crystal & system & theory & remark & C 1s binding energy (referenced to the vacuum level of the adsorbate-free surface, calibrated to one measured line) [eV] \\
\hline
SiO$_{2}$(101) (α-cristobalite, single SiOH: 4.9 nm⁻²) & C atom (in C6H18HfN3; bonded to 2 H, N and C; one of 2 alike) of the adsorbed product of the step O-Hf(NEtMe)3* + NH3 → O-Hf(NH2)(NEtMe)2* + HNEtMe (earlier: Hf(NEtMe)4 binds at O-H and loses NEtMe as HNEtMe), coverage 0.61 per nm² & HSE06 ΔSCF on r2SCAN+rVV10 geometries & its lab check passed, but had no case like this; the product may have lower forms & 290.69 \\